With r2SCAN, we obtain for Mg3Mo2B6 (Cmmm) a bulk modulus of 167 GPa.

With r2SCAN+U+rVV10, we obtain for brannerite-type manganese metavanadate (C2/m) (remark: the magnetic order is undecided) a net magnetic moment of 0.56 μB/atom.

With PBEsol+DMFT at 600 K with a fixed double counting, paramagnetic, we obtain for HMn₃Ti₃ (Fd3̄m) (double counting: fixed, kelvin: 600) a paramagnet's gap by DMFT of 0.0 eV, a mass enhancement by DMFT of 1.7, an electronic heat capacity coefficient γ by DMFT, per formula unit of 42.1 mJ/(mol K²), a paramagnet's largest lasting local moment along one axis by DMFT of 0.9 μB and a largest instantaneous local moment along one axis by DMFT of 2.30 μB.

Calculations on Mg₃OsSm₂ (P4/mmm) with PBEsol yield a density of 6.49 g/cm³ and a states at Fermi level of 0.49 per eV per atom.

Calculations on Ca₂O₃₀Pb₆Sn₁₁ (R3̄) with r2SCAN+rVV10 yield a formation energy of -1.84 eV/atom.

With r2SCAN+rVV10, we obtain for CsGaTe₃ (P2₁/c) a density of 4.97 g/cm³, an energy above competing phases of 4 meV/atom and a cohesive energy of 2.98 eV/atom.

Calculations on TlPO₃ (thallium metaphosphate) (Pnma) with r2SCAN+rVV10 yield a bulk modulus of 29 GPa.

With HSE06, we obtain for Be₂F₈NaTl₃ (P3̄m1) a formation energy of -2.68 eV/atom.